DFT results

crystal  space group  system  theory  remark  result
CaMg2Se3  P-3m1, No. 164  -  SCAN  -  mean atomic volume 22.1 A^3/atom
HfRuGe  P-6m2  -  PBEsol  -  density of states N(E) averaged over approximately EF ± 0.4 eV 0.666 states/eV per atom
Hf4Co2NiPd  Pmm2, No. 25  (1+1) SL  r2SCAN  -  density of states N(E) averaged over approximately EF ± 0.4 eV 0.695 states/eV per atom
Sc2SeSF2  P21/m, No. 11  (2+2) SL  HSE06  -  mean atomic volume 14.4 A^3/atom
NbCoGe  Pnma, No. 62  -  PBEsol  -  ΔEf -0.55 eV per atom
ZrTaNbN  P4mm  1 + 1 superlattice  AM05  -  density of states N(E) averaged over approximately EF ± 0.4 eV 0.739 states/eV per atom
VSnO4  Cmmm, No. 65  (1+1) SL  HSE06  -  magnetic moment 0.17 μB/atom
NpGa2  P6/mmm, No. 191  -  MACE-MPA-0 (machine-learned potential)  doubtful: it relaxed to a cell whose proportions differ from the given one's by over 8%  mean atomic volume 18.9 A^3/atom
Nb2Fe3Pt3  Pmmm, No. 47  -  PBEsol  -  ΔEf -0.43 eV per atom
MgTaPtAu  P4/mmm, No. 123  (2+2) SL  OFR2  -  density of states N(E) averaged over approximately EF ± 0.4 eV 0.535 states/eV per atom
La2AlFeO6  Fm-3m, No. 225  (1+1) SL  PBEsol  doubtful: the run may have ended in a false, metastable or unconverged electronic or spin state  mean atomic volume 11.1 A^3/atom
LaYAl2O6  P4/mmm, No. 123  (1+1) SL  PBEsol  -  Debye temperature from elastic constants 732.0 K
KEuO2  R-3m  -  HSE06  -  highest spin magnetic moment among all atomic sites 5.926 μB
Nb4FeCu  P4/nbm  1 + 1 superlattice  SevenNet-l3i5 (machine-learned potential)  -  bulk modulus 174 GPa
NbSeTe  -  2D sheet  LDA  -  density of states N(E) averaged over approximately EF ± 0.2 eV 1.040 states/eV per atom
VCoSiGe  Pmm2, No. 25  (1+1) SL  r2SCAN  -  density of states N(E) averaged over approximately EF ± 0.4 eV 0.692 states/eV per atom
CeAuSbBi  Pmm2, No. 25  -  r2SCAN  doubtful: it includes the strain energy of another functional's geometry  ΔEf -0.69 eV per atom
IrGeP  Pmn21, No. 31  -  r2SCAN  -  Voigt–Reuss–Hill shear modulus 127.3 GPa; modulus of elasticity (Hill average) 310.5 GPa; Poisson's ratio (Voigt–Reuss–Hill average) 0.220; polycrystalline longitudinal elastic wave velocity vl 5.874 km s⁻¹; polycrystalline shear wave velocity 3.520 km s⁻¹; Debye temperature from elastic constants 460.7 K
HfCoPdIn  P4/nmm, No. 129  -  PBEsol  -  density of states N(E) averaged over approximately EF ± 0.4 eV 0.607 states/eV per atom; spin polarization near the Fermi level 0.66 %; highest spin magnetic moment among all atomic sites 0.749 μB
Mo2BC2  Imm2, No. 44  -  PBEsol  -  density of states N(E) averaged over approximately EF ± 0.4 eV 0.480 states/eV per atom
Ti2Co4CuRh  P4/mmm, No. 123  (2+2) SL  PBEsol  -  density of states N(E) averaged over approximately EF ± 0.4 eV 1.054 states/eV per atom; spin polarization near the Fermi level -18.43 %; highest spin magnetic moment among all atomic sites 0.624 μB
Sr2Cu2AlGaN2  P21/m  2 + 2 superlattice  r2SCAN  -  ΔEf -0.55 eV per atom
LaAgIn3  I4mm, No. 107  -  HSE06  -  bulk modulus 63 GPa
HfFeZn2Ag2  P-4m2, No. 115  (2+2) SL  MGGAC  -  density of states N(E) averaged over approximately EF ± 0.4 eV 0.533 states/eV per atom; spin polarization near the Fermi level -53.13 %; highest spin magnetic moment among all atomic sites 2.847 μB